At the LDA level, AgGaSn (I4mm) (+2% biaxial strain in the (001) plane) shows a density of states N(E) averaged over approximately EF ± 0.2 eV of 0.405 states/eV per atom.